## w-AlN:Sc with Sc at 25% of cation sites, (0001) film biaxially strained by -2%, one Al$_{36}$Sc$_{12}$N$_{48}$ SQS, P reversal in 48 f.u., lowest path found, path unconstrained
HSE06 on r2SCAN+rVV10 geometries results
remark: not checked against measurements
ΔE$_{sw}$ (switching barrier): 82.2 meV per formula unit

## B-doped wurtzite AlN with B on 16.7% of cation sites, filling adjacent (0001) planes one after another, zero stress, Al$_{40}$B$_{8}$N$_{48}$ supercell, homogeneous polarization switching via the layered hexagonal phase
r²SCAN results
remark: not checked against measurements
ΔE$_{sw}$ (switching barrier): 375.5 meV per formula unit
E$_{reversed}$ − E$_{initial}$ (dopants fixed in place): -0.1 meV per formula unit